First-principles data

Compound  Symmetry  Case  Method  Remark  Result
an O vacancy near the interface of SiO2 on Si(111)  -  5.1 Å into the amorphous SiO2 from interface 2, at a site bonded to 2 Si  HSE06  one site in one model  net spin moment (charge state 0) 0.00 μB; shortest distance across the vacancy, Si-Si (charge state 0) 2.37 Å
Langmuir–Hinshelwood step cyclo[CH(O)CH$_{2}$CH$_{2}$CHCHCH$_{2}$CH$_{2}$CH](a) + O(a) → cyclo[CCH$_{2}$CH$_{2}$CH(O)CHCH$_{2}$CH$_{2}$CH](a) + OH(a) over Ru(0001)  -  -  optB88-vdW//rev-vdW-DF2  the same calculation in rev-vdW-DF2 missed its lab check  activation barrier from the separately adsorbed reactants 1.25 eV
(111)-oriented copper with 1.5 × 10¹⁴ chlorine atoms/cm² added to its bare surface  -  recoil ejection of CuCl from the surface, kick along the outward normal to the group CuCl as a whole with ligands that it shared with its neighbours, which has 9 Cu-Cu and 2 Cl-Cu bonds to the surface and whose Cu lies 1.84 Å below the highest atom, 0.66 nm² cell at 0 K, one trajectory after a recoil of 4.85 eV  r2SCAN molecular dynamics  -  magnetic moment within the CuCl's atomic spheres (at 199.4 fs) 0.00 μB
clean (100)-oriented TiN surface  -  surface N atom (bonded to 5 Ti, and to Ti of the adsorbate; 0.1 Å above the adsorbate-free surface's top heavy atom) beside intact adsorbed TiCl4, at a coverage of 0.86/nm²  r2SCAN+rVV10  -  shortest bond length N-Ti 2.05 Å; longest bond length N-Ti 2.19 Å; bond length N-Ti (to the adsorbate) 1.95 Å
amorphous Si$_{3}$N$_{4}$ surface with 4.3 NH$_{2}$ nm⁻² and 4.3 NH nm⁻²  -  tetrakis(tert-butoxo)hafnium adsorbed on a full inhibitor layer of acetic acid (bound by AcOH + NH2* → C2H3O2* + NH3; 4.3 per nm²), 1.16 nm² supercell  r2SCAN+rVV10  not checked against measurements; crowded by its periodic images; one patch of a glass that a learned potential made; the slab has a lower form  molecular adsorption energy (negative if bound) -0.97 eV
PF$_{3}$ on Al-precovered (7.4 nm⁻²), Al-terminated RuAl(100)  -  surface cell area 1.07 nm²  r2SCAN+rVV10//rev-vdW-DF2  the same calculation in rev-vdW-DF2 missed its lab check on clean surfaces  adsorption energy (negative if bound) -0.79 eV
clean Si(001)-2×1, calculated in a cell of four dimers  -  reaction BH3(g) → BH2* + H* (dissociative adsorption) at the two atoms of one dimer (bare Si and bare Si), 1.18 nm² cell  r2SCAN+rVV10  -  length of the new B-Si bond in the product 1.95 Å; length of the new H-Si bond in the product 1.50 Å
dissociative attachment of a free electron to SiF$_{2}$(OH) (gas phase, products SiF(OH)⁻ and F)  -  -  ωB97M-V//ωB97X-D3(BJ)  not checked against measurements  thermochemical threshold energy at 0 K 4.46 eV
In4 Rh2 Zr5  Pbam, No. 55  after r2SCAN structural relaxation, unit cell with c < a < b  HSE06  -  product ρλ of resistivity and mean free path (constant mean free path, along a) 89.8 ×10⁻¹⁶ Ω m²; product ρλ of resistivity and mean free path (constant mean free path, along b) 209 ×10⁻¹⁶ Ω m²; product ρλ of resistivity and mean free path (constant mean free path, along c) 15.0 ×10⁻¹⁶ Ω m²; product ρλ of resistivity and mean free path (constant mean free path, from the conductivity's mean over directions) 36.4 ×10⁻¹⁶ Ω m²
SiF$_{3}$I* → SiF$_{2}$I* + F* on Ru/Si-terminated RuSi(110) with the CsCl structure  -  -  RPBE//rev-vdW-DF2  only an estimate, as no saddle converged; the reactant is unbound in this method, so this means little  activation barrier from the adsorbed reactant 1.52 eV
one Al atom filling a monovacancy 2.5 Å beneath the Mo(111) surface  -  -  RPBE on rescaled rev-vdW-DF2 geometries  the same calculation in rev-vdW-DF2 missed its lab check on pure metals  substitution energy (Al taken from solid Al, Mo returned to solid Mo) -0.09 eV; segregation energy (from the like site 5.2 Å deep, negative if this site is favored) 0.01 eV
GaN(0001) with 0.75 ML NH$_{2}$ and 0.25 ML NH$_{3}$ on the top-layer Ga atoms  -  band of the torsion of NH2 bonded to Ga (mixed with the Ga-N stretch of NH2 bonded to Ga; the 2nd highest in wavenumber of 4 such; 2 modes per cell), cell area 1.0 nm²  r2SCAN+rVV10  the slab has an unscreened polarization field  share of the named motion in the band 51 %